DFT results

trigonal SrMg2Sb2 in P-3m1, trigonal
functional: r2SCAN meta-GGA
magnetization M: 0.00 μB per atom

(102)-oriented tetragonal Zn3BeS4 surface in I-42m, tetragonal
functional: r2SCAN meta-GGA
IP: 6.44 eV

Mg2HgS3 in Fdd2
functional: r2SCAN, of the electrons alone, at long wavelengths
birefringence: 0.013
refractive index n: 2.204

monoclinic NaMgBO3 in C2/c, monoclinic
functional: G0W0 from r2SCAN, with spin-orbit coupling where it matters, at 300 K
G0W0 hole density-of-states effective mass: 2.58 m_e

monoclinic Cu2ZnSiTe2S2 in C2, monoclinic
functional: r2SCAN meta-GGA
κ_lat along the a axis at 300 K from the phonon Boltzmann equation in r2SCAN: 5.58 W/(m K)
phonon thermal conductivity along b at 300 K from r²SCAN Boltzmann transport calculations: 5.75 W/(m K)
phonon thermal conductivity along the c axis at 300 K from r2SCAN Boltzmann transport calculations: 5.88 W/(m K)
phonon mean free path at 50% cumulative lattice thermal conductivity at 300 K (BTE, r2SCAN): 113.5 nm
direction-averaged phonon thermal conductivity of the isotopically pure crystal at 300 K from the Boltzmann transport equation with r2SCAN: 5.84 W/(m K)
four-phonon scattering fraction for heat-carrying modes at 300 K from the Boltzmann transport equation with r2SCAN: 12.1 %

(101)-oriented tetragonal Nb5Ge3 surface
functional: r2SCAN meta-GGA
work function Φ: 4.02 eV

(110)-oriented orthorhombic La3B2N4 surface in Immm, orthorhombic
functional: r2SCAN meta-GGA
γ_surf: 1.06 J/m²

BaSrPb2O6 in Pmc21
functional: r2SCAN meta-GGA
magnetization M: 0.00 μB per atom